[HSE06 ΔSCF on r²SCAN+rVV10 geometries] (0001) face of low quartz (α-SiO₂), terminated by geminal silanols at 9.7 per nm², N atom (in C12H31N4W; bonded to C and W; N-C 1.45 Å, N-W 1.76 Å) of reacted W(NtBu)2(NMe2)2 (turned into C12H31N4W (with H from the slab, on O)), at a coverage of 0.70/nm² (remark: not checked against measurements; other products may be lower): core-level N 1s binding-energy shift (relative to N bonded to C and W in gaseous W(NtBu)2(NMe2)2) = 0.61 eV
[r²SCAN ΔSCF] β-Si₃N₄ in P6₃/m, substitutional Pb impurity at the Si site (Pb_Si), charge 0, atom: N with 3 Si at 1.76 Å, 2.9 Å from the defect (remark: such values missed their lab check): core-level N 1s binding-energy shift (relative to the same site in the perfect crystal) = 0.29 eV, core-level N 1s binding-energy shift (relative to the mean over N's sites in the perfect crystal) = 0.39 eV, initial-state part of the N 1s shift (relative to the same site in the perfect crystal) = 0.40 eV, final-state (screening) part of the N 1s shift (relative to the same site in the perfect crystal) = -0.11 eV